First-principles data

Q: What does RPBE give for C in an interstitial site at the commensurate RuAl(110)/3C-SiC(111) interface with Si termination on the SiC side (areal solute density 1/1.64 nm⁻², commensurate 13:20 surface cells, θ = 16.1°, ε(SiC) = 0.8%, -1.3%) (remark: not checked against measurements; an idealized interface, with no sites tried inside the SiC)?
A: The segregation energy from an interstitial site in bulk RuAl (negative if bound) (most stable site) is -0.10 eV.

Task: estimate the DFT-r2SCAN result for interstitial F at the Σ7 (321)[-111] symmetric tilt grain boundary in CsCl-type RuAl (Γ = 1/1.00 atoms/nm²) (remark: not checked against measurements).
Answer: segregation energy from an interstitial site in bulk RuAl (negative if bound) (most stable site) -2.19 eV

Task: estimate the RPBE result for RuAl(110) / TiN(111) (Ti-terminated) coincidence interface containing interstitial F (areal solute density 1/1.64 nm⁻², commensurate 13:21 surface cells, θ = 11.3°, ε(TiN) = 1.7%, -1.2%) (remark: not checked against measurements; an idealized interface, with no sites tried inside the TiN).
Answer: segregation energy from an interstitial site in bulk RuAl (negative if bound) (most stable site) -2.81 eV